formula, symmetry, system, functional, remark, result
hexagonal SrPd5, No. 191, "neutral V(Pd), Wyckoff position 2c at (1/3, 2/3, 0), Pd-rich limit", r2SCAN meta-GGA, -, energy of formation 0.88 eV
monoclinic Hf2TiS6, No. 12, H(i), r²SCAN+rVV10 with HSE06 band edges, further charges may be stable, (+/0) charge transition level above the VBM 1.16 eV; (+/0) charge transition level below the CBM 0.15 eV
wurtzite AlSb, -, "Si(Al), under the most favorable growth conditions for the defect", r²SCAN+rVV10 with HSE06 band edges, -, ΔE_f(q = +1) with the Fermi energy at the VBM 0.18 eV; ΔE_f(q = 0) with the Fermi energy at the VBM 1.47 eV; ΔE_f(q = -1) with the Fermi energy at the VBM 2.78 eV; ΔE_f(q = -2) with the Fermi energy at the VBM 4.87 eV
cubic Ti3TaN4, No. 221, "neutral V(Ta), Ta-rich", r2SCAN meta-GGA, -, energy of formation 0.89 eV
monoclinic FeNF2(100) surface, No. 12, "N-terminated, with N beneath, from the bulk band edges", HSE06 hybrid DFT, -, ionization potential (IP) 6.57 eV
trigonal SrBiTaO6(10-10) surface, No. 163, "terminated by Bi (out of BiTa), with a half layer of O, a half layer of O, Ta (out of BiTa) and Sr2O4 beneath", r2SCAN meta-GGA, -, surface energy σ 1.23 J/m2
monoclinic BaLaBS4(001) surface, No. 11, "Ba-terminated, with S beneath", r2SCAN meta-GGA, -, surface energy σ 0.45 J/m2
monoclinic MgP4, No. 14, "O(P), Wyckoff position 4e (0.25, 0.21, 0.75), at the chemical potential limit most favorable to the defect", r²SCAN with HSE06 band edges, -, ΔE_f(q = +1) with the Fermi energy at the VBM 1.99 eV; ΔE_f(q = -1) with the Fermi energy at the VBM 3.22 eV